{"formula": "AgCu4Al5", "sg": "C2/m", "case": "neutral Cu vacancy (12-fold site), 30-atom cell", "xc": "PBEsol", "density of states within about 0.4 eV of the Fermi level [states/eV per atom]": 0.221}